formula & case & functional & remark & result \\
\hline
amorphous In-Ga-Zn oxide (In:Ga:Zn = 2:3:1) & In atom (with a share of the trapped electrons; neighbours O at 2.16, 2.21 and 2.33 Å; H at 1.91 Å; nearest metal Ga at 2.55 Å; 1.74 Å from the defect) at an O vacancy holding one H (charge -1; as H on metal; the missing O was bonded to 2 In, 1 Ga and 1 Zn; nearest metals In at 1.7 Å, Zn at 2.2 Å, Ga at 2.3 Å, In at 3.1 Å and Ga at 3.4 Å) & DFT-r2SCAN & not checked against measurements; a learned potential made the glass; it may ionize in a larger cell; metals trap two of the electrons, and in HSE06 such forms are almost never as stable as charge +1; without the cell's charged background, about 0.2 eV higher per unit of positive charge; with the core hole its sign may differ & initial-state contribution to the In 1s binding energy shift from the average over In atoms in the defect-free film 0.10 eV; initial-state In 1s core-level binding energy shift relative to the same atom in the defect-free structure -0.03 eV \\
α-germanium & tin–bismuth complex (SnGe–BiGe), at the measured lattice, charge +1, atom: Bi with 3 Ge at 2.67 to 2.68 Å and 1 Sn at 2.81 Å, part of the defect & HSE06 ΔSCF on r²SCAN geometries & such values missed their lab check, which had only other elements; one k-point can split like atoms by about 0.3 eV; the frozen core may make Bi's shifts too large & ΔE$_B$(Bi 4f) relative to Bi_Ge (q = +1) -0.09 eV \\
the gas-phase dissociative electron attachment e⁻ + As(NEt2)2(OH) → As(NEt2)2⁻ + OH & - & ωB97M-V//ωB97X-D3(BJ) & not checked against measurements & 0 K thermochemical threshold energy 2.75 eV \\
gas-phase dissociative electron attachment e⁻ + InMe2(iBu) → InMe(iBu) + CH3⁻ & - & CCSD(T)//ωB97X-D3(BJ) & not checked against measurements & 0 K thermochemical threshold energy 2.67 eV \\